Computed values

crystal  system  method  remark  axial hyperfine parameter b of ⁹¹Zr (defined by A∥ = a + 2b) [MHz]
monoclinic zirconium oxide  Ti dopant on a Zr site next to the O vacancy (Ti$_\text{Zr}$–V$_\text{O}$), charge -1, spin 1/2, on the O site with 3 Zr at a mean 2.09 Å, about C1 symmetry, nucleus: Zr with 6 O at 2.04 to 2.29 Å, 3.85 Å from the atom with the most spin  r2SCAN on HSE06 geometries  hardly checked against measurements for such a metal; the isotropic part lacks core polarization; in a test radical the isotropic part was over 25% off the all-electron value  4.42